Computed values

When orthorhombic Pd$_2$B in Pnnm, orthorhombic is calculated with r2SCAN (remark: not checked against measurements), the G/A (ballistic) across (001) is 0.431 ×10¹⁵ S/m², the G/A (ballistic) across (100) is 0.589 ×10¹⁵ S/m², the G/A (ballistic) across (010) is 0.860 ×10¹⁵ S/m², the G/A (ballistic) across (110) is 0.698 ×10¹⁵ S/m², the G/A (ballistic) across (101) is 0.519 ×10¹⁵ S/m² and the G/A (ballistic) across (011) is 0.547 ×10¹⁵ S/m².
We ran r2SCAN on orthorhombic Y$_2$CuGe$_6$ in Amm2, orthorhombic (geometry optimized at the r²SCAN level, axis convention b < a < c) and found that its G/A (ballistic) across (001) is 0.227 ×10¹⁵ S/m², its G/A (ballistic) across (100) is 0.339 ×10¹⁵ S/m², its G/A (ballistic) across (010) is 0.356 ×10¹⁵ S/m², its G/A (ballistic) across (110) is 0.316 ×10¹⁵ S/m², its G/A (ballistic) across (101) is 0.337 ×10¹⁵ S/m² and its G/A (ballistic) across (011) is 0.352 ×10¹⁵ S/m².
When inverse perovskite Ba$_3$PbO (r2SCAN-relaxed structure) is calculated with PBEsol (remark: without dispersion, so weakly bound layers or chains may lie too far apart; its Fermi surface is small, so slight doping could change this greatly; it has a gap, or nearly one, in some functional, so may be no metal), the G/A (ballistic) across (001) is 0.0151 ×10¹⁵ S/m², the G/A (ballistic) across (110) is 0.0145 ×10¹⁵ S/m² and the G/A (ballistic) across (111) is 0.0150 ×10¹⁵ S/m².
When hexagonal Zr$_5$Sb$_3$Se in P6$_3$/mcm, hexagonal (r2SCAN-relaxed structure) is calculated with PBEsol, the G/A (ballistic) across (0001) is 0.479 ×10¹⁵ S/m², the G/A (ballistic) across (10$\bar{1}$0) is 0.324 ×10¹⁵ S/m², the G/A (ballistic) across (11$\bar{2}$0) is 0.328 ×10¹⁵ S/m² and the G/A (ballistic) across (10$\bar{1}$1) is 0.431 ×10¹⁵ S/m².
When orthorhombic LaAuAl in Pnma, orthorhombic (r2SCAN-relaxed structure, b < c < a) is calculated with LAK, the G/A (ballistic) across (111) is 0.419 ×10¹⁵ S/m².
We ran PBEsol on tetragonal Mg$_2$Rh in I4/mmm, tetragonal (r2SCAN-relaxed structure) and found that its G/A (ballistic) across (001) is 0.635 ×10¹⁵ S/m², its G/A (ballistic) across (100) is 0.559 ×10¹⁵ S/m², its G/A (ballistic) across (110) is 0.494 ×10¹⁵ S/m², its G/A (ballistic) across (101) is 0.550 ×10¹⁵ S/m² and its G/A (ballistic) across (111) is 0.514 ×10¹⁵ S/m².
We ran LAK on orthorhombic VCoB$_3$ in Cmcm, orthorhombic (geometry optimized at the r²SCAN level, axis convention c < a < b) and found that its G/A (ballistic) across (001) is 0.652 ×10¹⁵ S/m², its G/A (ballistic) across (100) is 0.636 ×10¹⁵ S/m², its G/A (ballistic) across (010) is 0.337 ×10¹⁵ S/m², its G/A (ballistic) across (110) is 0.628 ×10¹⁵ S/m², its G/A (ballistic) across (101) is 0.618 ×10¹⁵ S/m² and its G/A (ballistic) across (011) is 0.646 ×10¹⁵ S/m².
When cubic LuTl$_3$ in Pm$\bar{3}$m, cubic (r2SCAN-relaxed structure) is calculated with HSE06, the G/A (ballistic) across (001) is 0.695 ×10¹⁵ S/m², the G/A (ballistic) across (110) is 0.711 ×10¹⁵ S/m² and the G/A (ballistic) across (111) is 0.696 ×10¹⁵ S/m².
We ran RPBE on hexagonal PtPb (remark: not checked against measurements) and found that its G/A (ballistic) across (0001) is 0.613 ×10¹⁵ S/m², its G/A (ballistic) across (10$\bar{1}$0) is 0.740 ×10¹⁵ S/m², its G/A (ballistic) across (11$\bar{2}$0) is 0.740 ×10¹⁵ S/m², its G/A (ballistic) across (10$\bar{1}$1) is 0.699 ×10¹⁵ S/m² and its direction-averaged specific Sharvin conductance is 0.695 ×10¹⁵ S/m².
We ran r2SCAN with spin–orbit coupling on orthorhombic IrSi (remark: not checked against measurements; the lattice has imaginary phonons at 295 K in one or more functionals) and found that its G/A (ballistic) across (111) is 0.563 ×10¹⁵ S/m² and its direction-averaged specific Sharvin conductance is 0.432 ×10¹⁵ S/m².
We ran TASK on alpha-NbPd$_3$ (remark: not checked against measurements) and found that its G/A (ballistic) across (001) is 0.442 ×10¹⁵ S/m², its G/A (ballistic) across (100) is 0.608 ×10¹⁵ S/m², its G/A (ballistic) across (110) is 0.654 ×10¹⁵ S/m², its G/A (ballistic) across (101) is 0.577 ×10¹⁵ S/m², its G/A (ballistic) across (111) is 0.632 ×10¹⁵ S/m² and its direction-averaged specific Sharvin conductance is 0.570 ×10¹⁵ S/m².
When Ru2P in Pnma (r2SCAN structure, axes b < a < c) is calculated with PBEsol, the G/A (ballistic) across (001) is 0.362 ×10¹⁵ S/m², the G/A (ballistic) across (100) is 0.427 ×10¹⁵ S/m², the G/A (ballistic) across (010) is 0.382 ×10¹⁵ S/m², the G/A (ballistic) across (110) is 0.397 ×10¹⁵ S/m², the G/A (ballistic) across (101) is 0.396 ×10¹⁵ S/m² and the G/A (ballistic) across (011) is 0.375 ×10¹⁵ S/m².
We ran PBEsol on orthorhombic BaCd$_2$ in Imma, orthorhombic (r2SCAN-optimized geometry with lattice parameters a < b < c) and found that its G/A (ballistic) across (111) is 0.266 ×10¹⁵ S/m².
When Hf2Pd2In in P4/mbm is calculated with RPBE (remark: not checked against measurements; the lattice has imaginary phonons at 295 K in one or more functionals), the G/A (ballistic) across (001) is 0.677 ×10¹⁵ S/m², the G/A (ballistic) across (100) is 0.284 ×10¹⁵ S/m², the G/A (ballistic) across (110) is 0.263 ×10¹⁵ S/m², the G/A (ballistic) across (101) is 0.630 ×10¹⁵ S/m², the G/A (ballistic) across (111) is 0.595 ×10¹⁵ S/m² and the direction-averaged specific Sharvin conductance is 0.443 ×10¹⁵ S/m².
When CsCl-type RuSi in Pm-3m is calculated with r2SCAN with spin–orbit coupling (remark: not checked against measurements), the G/A (ballistic) across (001) is 0.417 ×10¹⁵ S/m², the G/A (ballistic) across (110) is 0.408 ×10¹⁵ S/m², the G/A (ballistic) across (111) is 0.412 ×10¹⁵ S/m² and the direction-averaged specific Sharvin conductance is 0.411 ×10¹⁵ S/m².
We ran r2SCAN with spin–orbit coupling on YRuSi in Pnma (r2SCAN structure, axes b < a < c) and found that its G/A (ballistic) across (001) is 0.424 ×10¹⁵ S/m², its G/A (ballistic) across (100) is 0.295 ×10¹⁵ S/m², its G/A (ballistic) across (010) is 0.549 ×10¹⁵ S/m², its G/A (ballistic) across (110) is 0.493 ×10¹⁵ S/m², its G/A (ballistic) across (101) is 0.370 ×10¹⁵ S/m² and its G/A (ballistic) across (011) is 0.526 ×10¹⁵ S/m².
We ran PBEsol on orthorhombic Lu$_3$Ru in Pnma, orthorhombic (geometry optimized at the r²SCAN level, axis convention c < a < b) and found that its G/A (ballistic) across (111) is 0.201 ×10¹⁵ S/m².
When Pd4S in P-421c (r2SCAN structure) is calculated with r2SCAN with spin–orbit coupling, the G/A (ballistic) across (001) is 0.237 ×10¹⁵ S/m², the G/A (ballistic) across (100) is 0.356 ×10¹⁵ S/m², the G/A (ballistic) across (110) is 0.382 ×10¹⁵ S/m², the G/A (ballistic) across (101) is 0.330 ×10¹⁵ S/m² and the G/A (ballistic) across (111) is 0.355 ×10¹⁵ S/m².
We ran r2SCAN on AuCu3-type MgPd$_3$ (remark: not checked against measurements) and found that its G/A (ballistic) across (001) is 0.875 ×10¹⁵ S/m², its G/A (ballistic) across (110) is 0.921 ×10¹⁵ S/m², its G/A (ballistic) across (111) is 0.928 ×10¹⁵ S/m² and its direction-averaged specific Sharvin conductance is 0.909 ×10¹⁵ S/m².
We ran r2SCAN with spin–orbit coupling on LiSr2Ge3 in Fmmm (r2SCAN structure, axes a < b < c) and found that its G/A (ballistic) across (001) is 0.0709 ×10¹⁵ S/m², its G/A (ballistic) across (100) is 0.108 ×10¹⁵ S/m², its G/A (ballistic) across (010) is 0.0538 ×10¹⁵ S/m², its G/A (ballistic) across (110) is 0.0865 ×10¹⁵ S/m², its G/A (ballistic) across (101) is 0.100 ×10¹⁵ S/m² and its G/A (ballistic) across (011) is 0.0672 ×10¹⁵ S/m².
When orthorhombic Ca$_2$Pd$_2$Ag in Immm, orthorhombic (r2SCAN-optimized geometry with lattice parameters a < b < c) is calculated with r2SCAN, the G/A (ballistic) across (111) is 0.456 ×10¹⁵ S/m².
We ran LAK on cubic CaPb$_3$ in Pm$\bar{3}$m, cubic (r2SCAN-relaxed structure) (remark: the lattice has imaginary phonons at 295 K in one or more functionals) and found that its G/A (ballistic) across (001) is 0.287 ×10¹⁵ S/m², its G/A (ballistic) across (110) is 0.310 ×10¹⁵ S/m² and its G/A (ballistic) across (111) is 0.316 ×10¹⁵ S/m².
When cubic ScAu$_2$In in Fm$\bar{3}$m, cubic (r2SCAN-relaxed structure) is calculated with PBEsol, the G/A (ballistic) across (001) is 0.654 ×10¹⁵ S/m², the G/A (ballistic) across (110) is 0.661 ×10¹⁵ S/m² and the G/A (ballistic) across (111) is 0.705 ×10¹⁵ S/m².
When Ni2B in I4/mcm (r2SCAN structure) is calculated with r2SCAN, the G/A (ballistic) across (001) is 1.10 ×10¹⁵ S/m², the G/A (ballistic) across (100) is 0.818 ×10¹⁵ S/m², the G/A (ballistic) across (110) is 0.881 ×10¹⁵ S/m², the G/A (ballistic) across (101) is 1.04 ×10¹⁵ S/m² and the G/A (ballistic) across (111) is 1.02 ×10¹⁵ S/m².
When D019 MoRh$_3$ is calculated with LAK (remark: not checked against measurements), the G/A (ballistic) across (0001) is 0.869 ×10¹⁵ S/m², the G/A (ballistic) across (10$\bar{1}$0) is 0.748 ×10¹⁵ S/m², the G/A (ballistic) across (11$\bar{2}$0) is 0.753 ×10¹⁵ S/m², the G/A (ballistic) across (10$\bar{1}$1) is 0.887 ×10¹⁵ S/m² and the direction-averaged specific Sharvin conductance is 0.836 ×10¹⁵ S/m².
When tetragonal HfCuSiAs in P4/nmm, tetragonal (r2SCAN-relaxed structure) is calculated with r2SCAN with spin–orbit coupling, the G/A (ballistic) across (001) is 0.130 ×10¹⁵ S/m², the G/A (ballistic) across (100) is 0.305 ×10¹⁵ S/m², the G/A (ballistic) across (110) is 0.268 ×10¹⁵ S/m², the G/A (ballistic) across (101) is 0.291 ×10¹⁵ S/m² and the G/A (ballistic) across (111) is 0.262 ×10¹⁵ S/m².
We ran HSE06 on tetragonal Nb$_5$Se$_4$ in I4/m, tetragonal (r2SCAN-relaxed structure) and found that its G/A (ballistic) across (001) is 0.420 ×10¹⁵ S/m², its G/A (ballistic) across (100) is 0.269 ×10¹⁵ S/m², its G/A (ballistic) across (110) is 0.264 ×10¹⁵ S/m², its G/A (ballistic) across (101) is 0.411 ×10¹⁵ S/m² and its G/A (ballistic) across (111) is 0.399 ×10¹⁵ S/m².
We ran PBEsol on hexagonal HfRe$_2$ in P6$_3$/mmc, hexagonal (r2SCAN-relaxed structure) and found that its G/A (ballistic) across (0001) is 0.634 ×10¹⁵ S/m², its G/A (ballistic) across (10$\bar{1}$0) is 0.581 ×10¹⁵ S/m², its G/A (ballistic) across (11$\bar{2}$0) is 0.589 ×10¹⁵ S/m² and its G/A (ballistic) across (10$\bar{1}$1) is 0.621 ×10¹⁵ S/m².
We ran r2SCAN on CrB-type HfAl (r²SCAN meta-GGA geometry, axes labelled b, c, a from longest to shortest) and found that its G/A (ballistic) across (111) is 0.730 ×10¹⁵ S/m².
When LaPtSi2 in Cmcm (r2SCAN structure, axes c < a < b) is calculated with r2SCAN, the G/A (ballistic) across (001) is 0.496 ×10¹⁵ S/m², the G/A (ballistic) across (100) is 0.472 ×10¹⁵ S/m², the G/A (ballistic) across (010) is 0.302 ×10¹⁵ S/m², the G/A (ballistic) across (110) is 0.467 ×10¹⁵ S/m², the G/A (ballistic) across (101) is 0.478 ×10¹⁵ S/m² and the G/A (ballistic) across (011) is 0.492 ×10¹⁵ S/m².
When tetragonal CaCu$_2$Ge$_2$ in I4/mmm, tetragonal (r2SCAN-relaxed structure) is calculated with r2SCAN with spin–orbit coupling, the G/A (ballistic) across (001) is 0.688 ×10¹⁵ S/m², the G/A (ballistic) across (100) is 0.541 ×10¹⁵ S/m², the G/A (ballistic) across (110) is 0.541 ×10¹⁵ S/m², the G/A (ballistic) across (101) is 0.572 ×10¹⁵ S/m² and the G/A (ballistic) across (111) is 0.555 ×10¹⁵ S/m².
When orthorhombic Ca$_3$Ga$_5$ in Cmcm, orthorhombic (r2SCAN-optimized geometry with lattice parameters a < b < c) is calculated with PBEsol, the G/A (ballistic) across (111) is 0.312 ×10¹⁵ S/m².